Calculations on Ba2SiO2S2 (P2_1/m, No. 11) with DFT (r2SCAN) yield a calculated widest gap near the Fermi level of 3.656 eV and a calculated gap between filled and empty levels of 3.656 eV.
With evGW@r²SCAN, we obtain for a substitutional tin impurity at the silicon site (site 1 of 7) in 21R-SiC (R3m, No. 160) (with 14.3% tin) a calculated widest gap near the Fermi level of 1.474 eV and a calculated gap between filled and empty levels of 1.474 eV. Experiment gives undoped SiC (21R, R3m) a band gap of 2.86 eV (exciton energy gap, at 4.2 or 6 K).